Calculated properties

Mo(110) + (2×1)-O(3-fold hollow) at θ = 1/2, reaction MoO2Cl2 → MoO2Cl* + Cl*, 1.12 nm² supercell by rev-vdW-DF2//r2SCAN+rVV10 (remark: r2SCAN+rVV10 missed its lab check on barriers; a lower path may exist; its electronic state is in doubt; other bonds change too; the path was followed in a higher electronic state) → apparent activation energy relative to the separated reactants -1.70 eV
clean W(110), reaction AlCl3 → AlCl2* + Cl* at a full inhibitor layer of butanethiol (bound by BuSH → C4H9S* + ½ H2; 6.1 per nm²), less one molecule per cell,, 1.48 nm² supercell by r2SCAN+rVV10 (remark: not checked against measurements; the inhibitors move aside, over an unknown barrier; the reference layer relaxed to a lower form; the top may be a constrained point on the way into the layer) → apparent activation energy relative to the separated reactants 0.32 eV
bare TiN(100), reaction [C6H6N]* + Mo(CO)6 → [C6H6N]Mo(CO)5* + CO at a full inhibitor layer of aniline (bound by aniline → C6H6N* + ½ H2; 4.5 per nm²), less one molecule per cell,, 1.78 nm² cell by rev-vdW-DF2//r2SCAN+rVV10 (remark: not checked against measurements) → apparent activation energy relative to the separated reactants 1.16 eV, final-state energy with products adsorbed, relative to reactants at infinite separation 0.73 eV, E(separated products) − E(separated reactants) 0.83 eV
clean Ru(0001), reaction Hf(NMe2)4 → C8H23HfN4* + H* (by C-H scission; Hf(NMe2)4 = tetrakis(dimethylamido)hafnium) at a full inhibitor layer of octylphosphonic acid (bound by OctPO3H2 → PC8H18O3* + ½ H2; 5.7 per nm²), 1.57 nm² supercell by rev-vdW-DF2//r2SCAN+rVV10 (remark: not checked against measurements; a structure isn't fully relaxed; a surface atom is drawn up, over an unknown barrier; from a constrained structure, not a true saddle) → apparent activation energy relative to the separated reactants 9.48 eV, transition-state energy relative to the adsorbed state 9.99 eV, ΔE‡ shift of the TS level by the inhibitor (inhibited − uninhibited, best site on each) 12.31 eV
bare cubic TaN(100), distorted, reaction Mo(PhEt)2 → C16H19Mo* + H* (by C-H scission, with the H going to the surface's N; Mo(PhEt)2 = bis(ethylbenzene)molybdenum), 1.54 nm² supercell by r2SCAN+rVV10 (remark: this method missed its lab check on barriers; a higher saddle may lie on the way; a structure isn't fully relaxed; the ideal slab's distortion is peculiar to this cell) → apparent activation energy relative to the separated reactants -0.92 eV
bare Cu(111), reaction [C6H5N]H* + Ta(NMe2)5 → [C6H5N]Ta(NMe2)4* + HNMe2 (Ta(NMe2)5 = pentakis(dimethylamido)tantalum) at a full inhibitor layer of aniline (bound by aniline → C6H6N* + ½ H2; 5.4 per nm²), 1.48 nm² cell by optB88-vdW//r2SCAN+rVV10 (remark: not checked against measurements; a lower path may exist; an inhibitor lifts off the surface, over an unknown barrier; from a constrained structure, not a true saddle; includes a rearrangement of the surface; its electronic state is in doubt) → apparent activation energy relative to the separated reactants 7.80 eV, transition-state energy relative to the adsorbed state 8.66 eV
amorphous Al2O3 with 7.2 OH per nm², reaction Mo(CO)6 → Mo(CO)5* + CO at a full inhibitor layer of trimethoxy(phenyl)silane (bound by SiPh(OMe)3 + H* → SiC8H11O2* + CH4O; 1.8 per nm²), 1.11 nm² cell by r2SCAN+rVV10 (remark: not checked against measurements; one patch of a glass that a learned potential made; the slab has a lower form) → apparent activation energy relative to the separated reactants 1.21 eV, transition-state energy relative to the adsorbed state 1.82 eV, final-state energy with products adsorbed, relative to reactants at infinite separation 1.18 eV, E(separated products) − E(separated reactants) 0.78 eV
amorphous MoO3 with 4.1 OH per nm² (a model of molybdenum's native oxide), reaction O-H* + Ru(tmm)(CO)3 → O-Ru(CO)3(tmm·H)* (Ru(tmm)(CO)3 = tricarbonyl(trimethylenemethane)ruthenium) at a full inhibitor layer of pyridine (bound by pyridine → C5H4N* + H*; 2.0 per nm²), less one molecule per cell,, 1.46 nm² cell by optB88-vdW//r2SCAN+rVV10 (remark: not checked against measurements; a structure isn't fully relaxed; from a constrained structure, not a true saddle; one patch of a glass that a learned potential made) → apparent activation energy relative to the separated reactants -0.15 eV, transition-state energy relative to the adsorbed state 0.77 eV, ΔE‡ shift of the TS level by the inhibitor (inhibited − uninhibited, best site on each) -0.15 eV
amorphous SiO₂ surface bearing 4.1 OH groups per nm², reaction O-[C3H9Si]* + AlH3(NMe3) → O-AlH2(NMe3)* + [C3H9Si]H (AlH3(NMe3) = trihydrido(trimethylamine)aluminium) at a full inhibitor layer of (dimethylamino)trimethylsilane (bound by SiMe3(NMe2) + H* → SiC3H9* + C2H7N; 2.8 per nm²), less one molecule per cell,, 1.45 nm² supercell by optB88-vdW//r2SCAN+rVV10 (remark: not checked against measurements; from a constrained structure, not a true saddle; one patch of a glass that a learned potential made; the slab has a lower form) → apparent activation energy relative to the separated reactants 0.30 eV, transition-state energy relative to the adsorbed state 1.13 eV
hydroxylated w-ZnO(0001) with 5.6 bridging OH nm⁻², reaction O-[C3H9Si]* + MoO2Cl2 → O-MoOCl2(O[C3H9Si])* at a full inhibitor layer of (dimethylamino)trimethylsilane (bound by SiMe3(NMe2) + H* → SiC3H9* + C2H7N; 2.8 per nm²), 1.44 nm² supercell by r2SCAN+rVV10 (remark: not checked against measurements; other bonds change too; the polar slab has an unscreened field; the top may be a constrained point on the way into the layer) → apparent activation energy relative to the separated reactants 0.66 eV
clean Co(0001), reaction MoO2Cl2 → MoO2Cl* + Cl* at a full inhibitor layer of butylphosphonic acid (bound by BuPO3H2 → PC4H10O3* + ½ H2; 5.4 per nm²), 1.47 nm² supercell by r2SCAN+rVV10 (remark: not checked against measurements; from a constrained structure, not a true saddle; the inhibitors move aside, over an unknown barrier; the top may be a constrained point on the way into the layer) → apparent activation energy relative to the separated reactants 2.36 eV
Si(100)-(2×1), with one NH2 and one H on each dimer, and every NH2 on the same side of the row, reaction N-H* + Hf(MeCp)2Me(OMe) → N-Hf(MeCp)2(OMe)* + CH4 (Hf(MeCp)2Me(OMe) = methoxo(methyl)bis(methylcyclopentadienyl)hafnium), 1.18 nm² cell by ωB97M-V//r2SCAN+rVV10 (remark: r2SCAN+rVV10 missed its lab check on barriers) → apparent activation energy relative to the separated reactants 0.29 eV
amorphous HfO2 with 6.7 OH per nm², reaction O-H* + HfCpCl3 → O-Hf(C5H5)Cl2* + HCl (HfCpCl3 = trichloro(cyclopentadienyl)hafnium) at a full inhibitor layer of aniline (bound by aniline + OH* → C6H6N* + H2O; 4.2 per nm²), 1.19 nm² cell by rev-vdW-DF2//r2SCAN+rVV10 (remark: not checked against measurements; a higher saddle may lie on the way; from a constrained structure, not a true saddle; one patch of a glass that a learned potential made; the products lie above the transition state) → apparent activation energy relative to the separated reactants 2.13 eV, ΔE‡ shift of the TS level by the inhibitor (inhibited − uninhibited, best site on each) 3.08 eV
clean Rh(111), reaction RuO4 → RuO3* + O*, 0.99 nm² supercell by r2SCAN+rVV10 (remark: this method missed its lab check on barriers; a higher saddle may lie on the way; a lower path may exist; r2SCAN+rVV10's magnetism here may be an artefact) → apparent activation energy relative to the separated reactants -3.45 eV
wurtzite CoO(0001) with 5.7 bridging OH per nm² (a model of cobalt's native oxide), reaction Ru(tmm)(CO)3 → C7H5O3Ru* + H* (by C-H scission, and then H2O leaves to the gas; Ru(tmm)(CO)3 = tricarbonyl(trimethylenemethane)ruthenium) at a full inhibitor layer of aniline (bound by aniline + OH* → C6H6N* + H2O; 3.6 per nm²), less one molecule per cell,, 1.40 nm² cell by r2SCAN+rVV10 (remark: not checked against measurements; an unconfirmed saddle) → apparent activation energy relative to the separated reactants 0.42 eV, transition-state energy relative to the adsorbed state 1.11 eV, ΔE‡ shift of the TS level by the inhibitor (inhibited − uninhibited, best site on each) 0.19 eV
bare TiSi₂ (C54) (001), reaction Ru(C6H6)(chd) → C12H13Ru* + H* (by C-H scission; Ru(C6H6)(chd) = (benzene)(1,3-cyclohexadiene)ruthenium), 1.57 nm² supercell by RPBE//r2SCAN+rVV10 (remark: r2SCAN+rVV10 missed its lab check on barriers; a higher saddle may lie on the way; the slab has a lower form) → apparent activation energy relative to the separated reactants -0.63 eV
Ge(100)-(2×1):H with one H per dimer atom, reaction Ge-H* + MoCl5 → Ge-MoCl4* + HCl, 1.28 nm² supercell by HSE06-D3(BJ)//r2SCAN+rVV10 (remark: r2SCAN+rVV10 missed its lab check on barriers) → apparent activation energy relative to the separated reactants -0.62 eV
bare TiC(100) slab, reaction Ru(tmm)(CO)3 → Ru(tmm)(CO)2* + CO* (Ru(tmm)(CO)3 = tricarbonyl(trimethylenemethane)ruthenium) at a full inhibitor layer of butanethiol (bound by BuSH → C4H9S* + H*; 2.5 per nm²), 1.21 nm² supercell by rev-vdW-DF2//r2SCAN+rVV10 (remark: not checked against measurements; an unconfirmed saddle) → apparent activation energy relative to the separated reactants 0.23 eV, transition-state energy relative to the adsorbed state 0.75 eV, ΔE‡ shift of the TS level by the inhibitor (inhibited − uninhibited, best site on each) 0.70 eV
amorphous Si₃N₄ surface with 4.3 NH₂ nm⁻² and 4.3 NH nm⁻², reaction [C6H5O]* + Hf(NMe2)4 → NMe2* + [C6H5O]Hf(NMe2)3 (Hf(NMe2)4 = tetrakis(dimethylamido)hafnium) at a full inhibitor layer of phenol (bound by phenol → C6H5O* + H*; 1.7 per nm²), less one molecule per cell,, 1.16 nm² supercell by optB88-vdW//r2SCAN+rVV10 (remark: not checked against measurements; from a constrained structure, not a true saddle; its edge-sharing tetrahedra may be unusually reactive; one patch of a glass that a learned potential made; the slab has a lower form) → apparent activation energy relative to the separated reactants -0.04 eV, transition-state energy relative to the adsorbed state 1.28 eV
hydroxylated hexagonal La₂O₃(0001) (10.0 OH/nm²), reaction [C4H9S]* + HfCl4 → Cl* + [C4H9S]HfCl3 at a full inhibitor layer of butanethiol (bound by BuSH + OH* → C4H9S* + H2O; 5.8 per nm²), 1.20 nm² supercell by r2SCAN+rVV10 (remark: not checked against measurements; a higher saddle may lie on the way; from a constrained structure, not a true saddle; other bonds change too; the slab has a lower form; the surface has many forms, and lower ones may exist) → apparent activation energy relative to the separated reactants 1.77 eV, transition-state energy relative to the adsorbed state 2.11 eV
Si₀.₅Ge₀.₅(100) with Si–Ge dimers each carrying OH on the Si and H on the Ge, the OH alternating sides along the row, reaction O-[C3H9Si]* + Hf(NMe2)4 → O-Hf(NMe2)3* + [C3H9Si]NMe2 (Hf(NMe2)4 = tetrakis(dimethylamido)hafnium) at a full inhibitor layer of (dimethylamino)trimethylsilane (bound by SiMe3(NMe2) + H* → SiC3H9* + C2H7N; 3.3 per nm²), less one molecule per cell,, 1.22 nm² supercell by ωB97M-V//r2SCAN+rVV10 (remark: not checked against measurements; from a constrained structure, not a true saddle; one random arrangement of the alloy) → apparent activation energy relative to the separated reactants 1.25 eV, transition-state energy relative to the adsorbed state 2.22 eV